{"compound": "tetragonal Hf2Zn2Ga", "space_group": "P4/mbm, no. 127", "system": "Hg_Ga center, substituted fraction x = 1/6", "method": "BEEF-vdW", "average DOS within approximately ±0.4 eV of the Fermi level [states/eV per atom]": 0.473}
{"compound": "tetragonal Pd5Ni(101) surface", "space_group": "P4/mmm, no. 123", "system": "10.6 Å slab", "method": "HISS", "WF [eV]": 4.6}
{"compound": "orthorhombic Rb2SnAs2", "space_group": "Ibam, no. 72", "system": "Ge_As center, substituted fraction x = 1/12", "method": "r2SCAN+D3(BJ)-ATM", "net spin magnetic moment per cell [Bohr magnetons]": 1, "maximum local spin moment [Bohr magnetons]": 0.355}
{"compound": "CrTaC2", "space_group": "P4/mmm", "system": "(110) surface, 10.8 Å film", "method": "r2SCAN+SOC", "average DOS within approximately ±0.2 eV of the Fermi level [states/eV per atom]": 0.364, "maximum local spin moment [Bohr magnetons]": 2.632, "highest atom-resolved orbital moment m_L in absolute value [Bohr magnetons]": 0.016}
{"compound": "orthorhombic Mg2ZnSSe2(100) surface", "space_group": "Cmc21, no. 36", "system": "6.2 Å slab", "method": "GGA-PBEsol", "CBM depth below vacuum [eV]": 3.2}
{"compound": "rhombohedral Al2S3", "space_group": "R-3c, no. 167", "method": "PET-MAD-S 1.6 (machine-learned potential)", "C44 [GPa]": 51.40, "Poisson's ratio (Voigt–Reuss–Hill average)": 0.274, "v_L (polycrystal) [km s⁻¹]": 7.986, "polycrystalline transverse sound velocity [km s⁻¹]": 4.454, "Debye temperature (elastic) [K]": 571.0}
{"compound": "HgZn2S3", "space_group": "Cm", "system": "Sb substituting for S (next to 2 Hg and 2 Zn), 1 in 15", "method": "HSE", "calculated gap between the highest occupied and lowest unoccupied levels [eV]": 0.694, "net spin magnetic moment per cell [Bohr magnetons]": 0.999, "maximum local spin moment [Bohr magnetons]": 0.345}
{"compound": "monoclinic Ca3N2(001) surface", "space_group": "C2/m, no. 12", "system": "15.1 Å slab", "method": "HSE", "remark": "doubtful: it includes the strain energy of another functional's geometry", "specific surface energy [J m⁻²]": 1.6}
{"compound": "orthorhombic KSr2RuO5(010) surface", "space_group": "Immm, no. 71", "system": "9.1 Å slab", "method": "GGA-PBEsol", "remark": "not the ground state; doubtful", "WF [eV]": 4.1}
{"compound": "hexagonal CsMo3S3(0001) surface", "space_group": "P63/m, no. 176", "system": "8.8 Å slab", "method": "HSE", "VBM depth below vacuum [eV]": 4.1}
{"compound": "tetragonal Ti4NbVSi4", "space_group": "P4/m, no. 83", "method": "PET-MAD-S 1.6 (machine-learned potential)", "polycrystalline transverse sound velocity [km s⁻¹]": 4.712, "Debye temperature (elastic) [K]": 629.2}
{"compound": "tetragonal BaPtGaSn2", "space_group": "I4mm, no. 107", "system": "Sb_Sn center, x_Sb = 25%", "method": "r²SCAN", "average DOS within approximately ±0.4 eV of the Fermi level [states/eV per atom]": 0.332}
{"compound": "tetragonal BaYPt2(110) surface", "space_group": "P4/mmm, no. 123", "system": "5.0 Å slab", "method": "HSE12", "WF [eV]": 2.4}
{"compound": "CaRh2GaSi", "space_group": "I4mm", "system": "As substituting for Si, 1 in 5", "method": "GGA-PBEsol", "substitution energy [eV]": 0.2}
{"compound": "monoclinic Ge7S3Se4", "space_group": "Cm, no. 8", "method": "HSE", "calculated maximum gap around the Fermi energy [eV]": 0.447, "calculated gap between the highest occupied and lowest unoccupied levels [eV]": 0.447}
{"compound": "FeAlGe", "space_group": "P4/nmm", "method": "GAM", "average DOS within approximately ±0.4 eV of the Fermi level [states/eV per atom]": 0.708}